adsorbed Mn monomer at a type-B step (triangular microfacet) on Ir(111) | transition-state theory on r2SCAN+rVV10 (remark: this method missed its lab check on barriers) | hopping rate per path for step descent at 25 °C 88000 s⁻¹ | hopping rate per path for step descent at 100 °C 2.8e+06 s⁻¹ | hopping rate per path for step descent at 250 °C 1.4e+08 s⁻¹ | hopping rate per path for step descent at 400 °C 1.3e+09 s⁻¹
single Ni atom adsorbed at a close-packed step of Rh(100) | transition-state theory on r2SCAN+rVV10 with PBEsol's prefactor (remark: this method missed its lab check on barriers; the program warned about an electronic state; the slab's magnetism may be an artefact) | hopping rate per path for step descent at 25 °C 4.5e-08 s⁻¹ | hopping rate per path for step descent at 100 °C 0.00045 s⁻¹ | hopping rate per path for step descent at 250 °C 17 s⁻¹ | hopping rate per path for step descent at 400 °C 5600 s⁻¹
single adatom of Mg at a step of type A (square microfacet) on Hf(0001) | transition-state theory on r2SCAN+rVV10 with PBEsol's prefactor (remark: this method missed its lab check on barriers; the slab's magnetism may be an artefact) | hopping rate per path for step descent at 25 °C 2.1 s⁻¹ | hopping rate per path for step descent at 100 °C 500 s⁻¹ | hopping rate per path for step descent at 250 °C 260000 s⁻¹ | hopping rate per path for step descent at 400 °C 8.4e+06 s⁻¹
adsorbed Ag monomer at a type-B step (triangular microfacet) on Pt(111) | transition-state theory on RPBE with PBEsol's prefactor (remark: the same calculation in r2SCAN+rVV10 missed its lab check on barriers; the program warned about an electronic state) | hopping rate per path for step descent at 25 °C 8.7e+07 s⁻¹ | hopping rate per path for step descent at 100 °C 6.4e+08 s⁻¹ | hopping rate per path for step descent at 250 °C 6.1e+09 s⁻¹ | hopping rate per path for step descent at 400 °C 2.1e+10 s⁻¹